First-principles data

When SiH* → H* + Si* on Si-terminated tetragonal WSi2(112) is calculated with rev-vdW-DF2 (remark: not checked against measurements), the ΔE of reaction with adsorbates at infinite separation is -0.42 eV. When the elementary step WOF4* + H* → WOF3* + HF* on W(110) is calculated with RPBE//rev-vdW-DF2 (remark: this method puts whole depositions too far uphill), the ΔE of reaction with adsorbates at infinite separation is 0.65 eV. We ran RPBE//r2SCAN+rVV10 on the reaction OH* + aniline → NHPh* + H2O on disordered RuO2 on Ru(0001) with an OH density of 3.8 nm⁻² (ruthenium native-oxide model) (lateral cell area: 1.57 nm²) (remark: not checked against measurements; its electronic state is in doubt; one patch of a glass that a learned potential made) and found that its reaction energy from the separated reactants to the adsorbed products is 0.84 eV, its net reaction energy with reactants and products at infinite separation is 0.97 eV and its gaseous product desorption energy is 0.13 eV. We ran r2SCAN+rVV10//rev-vdW-DF2 on the reaction Al(CH3CH(CH2)CH3)(N(CH3)2)* → Al(CH3CH(CH2)CH3)* + N(CH3)2* on Al-terminated γ-TiAl(110) (remark: this method puts whole depositions too far uphill; the slab's lower magnetic state isn't used) and found that its ΔE of reaction with adsorbates at infinite separation is 0.24 eV. When the reaction [C4H10O3P]* + MoO2Cl2 → Cl* + [C4H10O3P]MoO2Cl* at a full inhibitor layer of butylphosphonic acid (bound by BuPO3H2 → PC4H10O3* + ½ H2; 5.4 per nm²), less one molecule per cell, on bare copper(111) (lateral cell area: 1.48 nm²) is calculated with rev-vdW-DF2//r2SCAN+rVV10 (remark: not checked against measurements; the reference layer relaxed to a lower form), the reaction energy from the separated reactants to the adsorbed products is -0.62 eV. We ran r2SCAN+rVV10 on the reaction Si-H* + Mo(C6H6)2 → Si-Mo(C6H6)(C6H6·H)* on H-terminated Si(100)-(2×1), one H per surface dimer atom (lateral cell area: 1.18 nm²) (remark: not checked against measurements; a structure isn't fully relaxed) and found that its reaction energy from the separated reactants to the adsorbed products is -0.33 eV. When CH3CCHC(CH3)O* → CH3CCHCCH3* + O* on Co/Si-terminated CoSi(100) is calculated with optB88-vdW//rev-vdW-DF2 (remark: not checked against measurements), the ΔE of reaction with adsorbates at infinite separation is -0.13 eV. When CH3CH2CH2CH2(a) → CH3CH2CHCH2(a) + H(a) on the Rh(111) facet is calculated with optB88-vdW//rev-vdW-DF2 (remark: not checked against measurements), the ΔE of reaction with adsorbates at infinite separation is -0.22 eV. When CH3CCH* → CH3C* + CH* on Al-terminated Al3Ti(110) is calculated with r2SCAN+rVV10//rev-vdW-DF2 (remark: not checked against measurements), the ΔE of reaction with adsorbates at infinite separation is 0.35 eV. We ran rev-vdW-DF2//r2SCAN+rVV10 on the reaction [C6H6N]* + MoOCl4 → Cl* + [C6H6N]MoOCl3* at a full inhibitor layer of aniline (bound by aniline → C6H6N* + ½ H2; 2.6 per nm²) on bare molybdenum(110) (lateral cell area: 1.54 nm²) (remark: not checked against measurements) and found that its reaction energy from the separated reactants to the adsorbed products is -1.18 eV. When the reaction RuCp2 → Ru(C5H5)* + C5H5* (RuCp2 = bis(cyclopentadienyl)ruthenium) on bare NiAl(110) (0.92 nm² cell) is calculated with RPBE//r2SCAN+rVV10 (remark: not checked against measurements; other bonds change too), the reaction energy before product desorption, relative to the separated reactants, with the surface annealed is 1.34 eV. We ran r2SCAN+rVV10 on the reaction Cl* + SiMe3(NMe2) → NMe2* + SiMe3Cl (SiMe3(NMe2) = (dimethylamino)trimethylsilane) on α-cristobalite SiO2(101) with 4.9 Cl per nm² (1.63 nm² cell) (remark: not checked against measurements) and found that its reaction energy from the separated reactants to the adsorbed products is -0.62 eV, its net reaction energy with reactants and products at infinite separation is -0.37 eV, its reaction energy between isolated reactants and isolated products, surface annealed is -0.49 eV and its gaseous product desorption energy is 0.24 eV. We ran HSE06-D3(BJ)//r2SCAN+rVV10 on the reaction In (adatom) + Ga (top layer) → In (top layer) + Ga (adatom) (an adatom's exchange into the top layer) on clean GaN(10-10) (1.32 nm² cell) (remark: not checked against measurements) and found that its energy of the products relative to the reactants is 0.87 eV. We ran ωB97M-V//r2SCAN+rVV10 on the reaction Hf(OiPr)4 → Hf(OiPr)3* + OiPr* (Hf(OiPr)4 = tetraisopropoxohafnium) on a-Ta2O5 slab with 4.7 surface OH per nm² (lateral cell area: 1.27 nm²) (remark: not checked against measurements; one patch of a glass that a learned potential made; the slab has a lower form) and found that its reaction energy from the separated reactants to the adsorbed products is -3.28 eV. When the reaction AlMe2(OiPr) → AlMe(OiPr)* + Me* (dissociative adsorption) on bare Ru(0001) (1.01 nm² cell) is calculated with RPBE//r2SCAN+rVV10 (remark: not checked against measurements), the energy change on going from the separated reactants to the product is -0.48 eV and the reaction energy ΔE, separated reactants → product, at the most favorable site found is -0.86 eV. When the reaction Mo(CO)6 → Mo(CO)5* + CO at a full inhibitor layer of ethanol (bound by EtOH + OH* → C2H5O* + H2O; 5.4 per nm²), less one molecule per cell, on a-Al2O3 slab with 7.2 surface OH per nm² (lateral cell area: 1.11 nm²) is calculated with optB88-vdW//r2SCAN+rVV10 (remark: not checked against measurements; one patch of a glass that a learned potential made; the slab has a lower form), the reaction energy from the separated reactants to the adsorbed products is 1.69 eV.